DFT results

Task: estimate the DFT (LDA) result for tetragonal (P42/nmc) Hf0.5Zr0.5O2 with Ge on 6.25% of the cation sites and Ti on 6.25% of the cation sites (stress-free, one quasi-random Hf14Zr14Ge2Ti2O64 cell) (remark: the same calculation in r2SCAN+rVV10 missed its lab check; the tetragonal cell is distorted, and is tetragonal only on average; the cell is held, and may deform if free; functionals disagree widely; the atoms moved further after the cell was relaxed, which leaves some stress).
Answer: mean static dielectric constant at fixed strain 40.7, lowest eigenvalue of the clamped static dielectric tensor 20.5, middle principal static relative permittivity at fixed strain 48.4 and highest principal static relative permittivity at constant strain 53.2

Task: estimate the a mean-field microkinetic model on r2SCAN+rVV10//rev-vdW-DF2 (worse than guessing on published processes) result for thermal ALD of TiSi2 on Si-terminated C54-TiSi2(111) from Ti(N(CH3)2)2Cl2, then SiH4, then H2 (doses: 10 Pa for 2 s then 100 Pa for 10 s then 100 Pa for 10 s, with 5 s purges) (remark: this model missed its lab check; growth from the precursor alone may be false; the model has no sink for the precursor's carbon, so any that stays limits growth; some by-products' volatility is assumed; saturation is unsure, as dense layers rebuild the surface; no growth of TiSi2, with solid SiC favoured; that may be false, as this functional puts deposition too far uphill).
Answer: net growth per cycle (GPC) of Si at 100 °C 0.00 atoms/nm², net growth per cycle (GPC) of Ti at 100 °C 0.00 atoms/nm², net growth per cycle (GPC) of Si at 200 °C 0.00 atoms/nm² and net growth per cycle (GPC) of Ti at 200 °C 0.00 atoms/nm²

Task: estimate the ωB97M-V//ωB97X-D3(BJ) result for the gas-phase dissociation InMeI2 → InMeI + I (remark: not checked against measurements).
Answer: bond dissociation energy at 0 K 2.78 eV

Task: estimate the transition-state theory on r2SCAN+rVV10 result for the reaction Zn-O + H2O → Zn-OH + H-O of one molecule with one Zn-O bond in InGaZnO4 in the amorphous state (at one 1.97 Å bond picked for a low transition state, with the attacked Zn bonded to 4 O, and the leaving O to 2 Zn and 2 In at angles of 84°, 113° and 166° to the bond) (remark: not checked against measurements; a learned potential made the glass; other bonds change too; may be several orders of magnitude too high; the search is unsure in glasses with a metal; includes the molecule's move from another atom, where it may react more easily; the attacked bond doesn't fully break; no tunnelling or back reaction).
Answer: log10 of the reaction rate constant k in s⁻¹ at 25 °C, starting from the molecular precursor state beside the bond 9.1

Task: estimate the DFT-PBEsol result for wurtzite AlN with Be on 6.25% of the cation sites and compensating vacancies on 2.08% of the N sites (stress-free, one quasi-random Al45Be3N47 cell, single domain) (remark: not checked against measurements).
Answer: stiffness tensor element c11 353 GPa, stiffness tensor element c12 130 GPa, stiffness tensor element c13 104 GPa, stiffness tensor element c33 327 GPa and stiffness tensor element c44 105 GPa

Q: What does RPBE//rev-vdW-DF2 give for Al(N(CH3)3) adspecies on the (110) surface of Al/Rh-terminated RhAl (remark: the same calculation in rev-vdW-DF2 missed its lab check)?
A: The ΔE_f [Al(s), CH4(g), NH3(g), H2(g) reference] is 1.89 eV.

Q: What does optB88-vdW//rev-vdW-DF2 give for the reaction Me-amd* → CH3CNCH3* + CH3N* on Ru/Si-terminated CsCl-type RuSi(110) (Me-amd: N,N'-dimethylacetamidinate) (remark: not checked against measurements)?
A: The reaction energy at infinite separation of the adsorbed species is -0.03 eV.

Task: estimate the DFT (LDA) result for Ca-doped monoclinic Hf0.5Zr0.5O2 (P21/c) with Ca on 6.25% of cation sites and charge-compensating vacancies on 3.12% of O sites (clamped to the polar phase's (001) plane at 0% biaxial strain, in its own lowest orientation, one quasi-random Hf15Zr15Ca2O62 cell) (remark: not checked against measurements).
Answer: mean static dielectric constant at fixed strain 17.8, static κ normal to the film at fixed strain, long axis out-of-plane, 2-fold axis in-plane 15.1, average ion-clamped dielectric constant ε_∞ 5.02, lowest eigenvalue of the clamped static dielectric tensor 14.9, middle principal static relative permittivity at fixed strain 19.0 and highest principal static relative permittivity at constant strain 19.5

Q: What does harmonic transition-state theory on RPBE//rev-vdW-DF2 give for the surface reaction CH3C(C)NH2_ads → CH3C(C)NH_ads + H_ads on single-crystal Rh(111)?
A: The log10 of the forward rate constant in s⁻¹ at 200 °C is 4.6, the log10 of the forward rate constant in s⁻¹ at 300 °C is 6.3, the log10 of the forward rate constant in s⁻¹ at 400 °C is 7.4 and the log10 of the reverse rate constant in s⁻¹ at 300 °C, per site at unit coverages is 5.0.

Task: estimate the ωB97M-V//r2SCAN+rVV10 result for the reaction Al* + 3 F* → Al vacancy + AlF3(g) at a top Al atom (originally bonded to 6 F) on α-AlF3(01-12), six-coordinated site (1.92 nm² cell) (remark: not checked against measurements).
Answer: energy cost of releasing the etch product from the surface into the gas phase 5.52 eV

Task: estimate the ωB97M-V//r2SCAN+rVV10 result for CO2 adsorbed on amorphous SiO2 with 4.1 Si-CH3 per nm² (coverage 0.69 per nm², intact) (remark: not checked against measurements; one small patch, and a learned potential made the glass; at best metastable, as a reacted form is lower in r2SCAN+rVV10).
Answer: energy of adsorption, negative when adsorption is favorable -0.34 eV

Task: estimate the rev-vdW-DF2 result for Al(N(CH3)2)(acac) adsorbed on Al/Ni-terminated NiAl(110) (acac: acetylacetonate).
Answer: shortest interfacial Al–Ni bond, adsorbate Al to surface Ni 2.30 angstrom, shortest bond between an Al atom of the adsorbate and an Al atom of the surface 2.85 angstrom, shortest interfacial N–Al bond, adsorbate N to surface Al 2.08 angstrom, max. C-C bond length (adsorbate) 1.49 angstrom, adsorbate Al–O bond length 1.83 angstrom and adsorbate C–O bond length 1.30 angstrom